With r²SCAN, we obtain for BaLa2In3 in P4/mmm a C11 of 49.2 GPa, a C12 of 35.1 GPa, a C13 of 33.6 GPa, a C33 of 55.6 GPa, a C44 of 29.3 GPa and a C66 of 35.8 GPa.
Calculations on KGaH2 in Cmcm with r²SCAN yield a C11 of 37.6 GPa, a C12 of 6.9 GPa, a C13 of 13.1 GPa, a C22 of 34.7 GPa, a C23 of 9.6 GPa and a C33 of 74.6 GPa.
Calculations on Ni(PF6)2 in P-1 with r2SCAN+U+rVV10 yield a C45 of 6.9 GPa, a C46 of -0.4 GPa and a C56 of -3.4 GPa.
Calculations on Sc5PdCu4 in P4/mmm with r²SCAN yield a C11 of 147 GPa, a C12 of 79.4 GPa, a C13 of 75.3 GPa, a C33 of 152 GPa, a C44 of 48.5 GPa and a C66 of 52.0 GPa.
Calculations on Ge2MoO6 in C2/c with r2SCAN+U yield a C11 of 128 GPa, a C12 of 57.2 GPa, a C13 of 24.0 GPa, a C22 of 161 GPa, a C23 of 50.9 GPa and a C33 of 187 GPa.
Calculations on monoclinic lithium carbonate with r²SCAN yield a C44 of 24.7 GPa, a C55 of 20.2 GPa, a C66 of 54.4 GPa, a C15 of 24.3 GPa, a C25 of 12.5 GPa and a C35 of -3.7 GPa.
Calculations on C8H10Cl2O2Ru in P-1 with r2SCAN+rVV10 yield a C45 of 6.4 GPa, a C46 of -1.4 GPa and a C56 of -0.6 GPa.
Calculations on Pb8Fe3F24 in P-1 with r2SCAN+U yield a C11 of 78.7 GPa, a C12 of 43.3 GPa, a C13 of 38.0 GPa, a C22 of 88.9 GPa, a C23 of 34.4 GPa and a C33 of 76.0 GPa.
Calculations on KNaReH9 in Pnma with r²SCAN yield a C44 of 16.3 GPa, a C55 of 12.6 GPa and a C66 of 15.1 GPa.
With r2SCAN+U, we obtain for CaV4O6 in P21/m a C11 of 302 GPa, a C12 of 108 GPa, a C13 of 137 GPa, a C22 of 273 GPa, a C23 of 122 GPa and a C33 of 266 GPa.
Calculations on SrPt3In3 in Pmmn with r²SCAN yield a C44 of 22.4 GPa, a C55 of 15.9 GPa and a C66 of 46.0 GPa.
With r²SCAN, we obtain for Hf2N2S in Immm a C44 of 27.5 GPa, a C55 of 70.9 GPa and a C66 of 130 GPa.
Calculations on Ba2Zn3Ga in Fmmm with r²SCAN yield a C44 of 11.7 GPa, a C55 of 12.9 GPa and a C66 of 5.3 GPa.
With r²SCAN, we obtain for SrIr3Ga4 in P4/mmm a C11 of 191 GPa, a C12 of 85.2 GPa, a C13 of 117 GPa, a C33 of 197 GPa, a C44 of 40.6 GPa and a C66 of 22.7 GPa.
With r²SCAN, we obtain for La4Rh2Au5 in P2/m a C44 of 23.7 GPa, a C55 of 23.5 GPa, a C66 of 23.0 GPa, a C15 of -11.5 GPa, a C25 of -0.6 GPa and a C35 of -12.6 GPa.
With r2SCAN+rVV10, we obtain for NiSbSe4 in P2/m a C11 of 116 GPa, a C12 of 33.7 GPa, a C13 of 20.9 GPa, a C22 of 126 GPa, a C23 of 17.9 GPa and a C33 of 36.6 GPa.
With r²SCAN, we obtain for Y2Co3 in Cmce a C11 of 114 GPa, a C12 of 70.4 GPa, a C13 of 76.1 GPa, a C22 of 130 GPa, a C23 of 71.3 GPa and a C33 of 133 GPa.
Calculations on C9H14Br5Cu2N in P-1 with r2SCAN+rVV10 yield a C44 of 6.7 GPa, a C55 of 4.8 GPa, a C66 of 5.6 GPa, a C14 of 1.5 GPa, a C15 of -2.4 GPa and a C16 of -3.7 GPa.
With r2SCAN+rVV10, we obtain for Ba3Pt4Sb4 in Immm a C11 of 151 GPa, a C12 of 49.1 GPa, a C13 of 66.4 GPa, a C22 of 103 GPa, a C23 of 52.1 GPa and a C33 of 137 GPa.
Calculations on KNdPdO3 in C2/m with r²SCAN yield a C44 of 26.1 GPa, a C55 of 30.4 GPa, a C66 of 63.5 GPa, a C15 of 17.0 GPa, a C25 of 5.3 GPa and a C35 of 1.3 GPa.
With r²SCAN, we obtain for La4Ni2In3 in P2/m a C46 of -1.9 GPa.
Calculations on Y2Zn3Sn3 in Pmmm with r²SCAN yield a C44 of 25.4 GPa, a C55 of 32.9 GPa and a C66 of 42.4 GPa.
Calculations on Sc2Pt2Ga in Immm with r²SCAN yield a C44 of 17.8 GPa, a C55 of 33.7 GPa and a C66 of 53.8 GPa.
With r²SCAN, we obtain for ScZr2Pd in I4/mmm a C11 of 154 GPa, a C12 of 81.7 GPa, a C13 of 77.5 GPa, a C33 of 128 GPa, a C44 of 55.5 GPa and a C66 of 47.5 GPa.
Calculations on Ag2HgSiTe2Se2 in Fmm2 with r2SCAN+rVV10 yield a C11 of 58.6 GPa, a C12 of 32.4 GPa, a C13 of 44.0 GPa, a C22 of 87.8 GPa, a C23 of 45.8 GPa and a C33 of 60.6 GPa.
Calculations on SrMg2Au4Al in R-3m with r²SCAN yield a C11 of 129 GPa, a C12 of 57.1 GPa, a C13 of 49.9 GPa, a C33 of 70.9 GPa, a C44 of 25.2 GPa and a C14 of -10.7 GPa.
With r²SCAN, we obtain for ordered Ta0.1875Nb0.8125 in Amm2 a C11 of 259 GPa, a C12 of 142 GPa, a C13 of 142 GPa, a C22 of 222 GPa, a C23 of 177 GPa and a C33 of 222 GPa.
With r²SCAN, we obtain for Zr2CrPd in P4/mmm a C11 of 186 GPa, a C12 of 77.1 GPa, a C13 of 94.6 GPa, a C33 of 139 GPa, a C44 of 54.9 GPa and a C66 of 47.1 GPa.
With r²SCAN, we obtain for FeNiAl2 in P4/mmm a C11 of 291 GPa, a C12 of 19.7 GPa, a C13 of 99.8 GPa, a C33 of 242 GPa, a C44 of 137 GPa and a C66 of 65.0 GPa.
Calculations on La2Ni3Zn2 in C2/m with r²SCAN yield a C46 of -7.4 GPa.
Calculations on BiMgO3 in P21/c with r²SCAN yield a C46 of -10.7 GPa.
With r²SCAN, we obtain for Ge3Si13 in P1 a C44 of 66.5 GPa, a C55 of 61.6 GPa, a C66 of 69.3 GPa, a C14 of -2.8 GPa, a C15 of -12.7 GPa and a C16 of -4.1 GPa.